Simulation summary

HSE06-D3(BJ)//r²SCAN+rVV10 gives the reaction Sn-O-H* + ZnEt2 → Sn-O-ZnEt* + C2H6 (next cycle's ligand exchange; following O-H* + SnCl4 → O-SnCl3* + HCl and then O-SnCl3* + H2O → O-SnCl2(OH)* + HCl and then O-SnCl2(OH)* + H2O → O-SnCl(OH)2* + HCl and then O-SnCl(OH)2* + H2O → O-Sn(OH)3* + HCl; the grafted Sn is bonded to one O and one OH of the surface) on α-cristobalite SiO2(101) surface with 4.9 single silanol groups/nm² (1.63 nm² cell) (remark: the starting surface has a lower form) an E_LUMO − E_vac of the slab after reaction, with any gaseous byproduct removed of -2.45 eV. HSE06-D3(BJ)//r²SCAN+rVV10 gives the reaction Ga(CH3)3(g) + H* → Ga(CH3)2* + CH4(g) (exchange with a surface group; the two bonds swap partners) at a surface Ge atom next to Si on Si(001)-2×1 with H termination (2.36 nm² cell) (remark: its k-points omit Γ, so the gap may be too wide) an E_LUMO − E_vac of the slab after reaction, with any gaseous byproduct removed of -3.03 eV.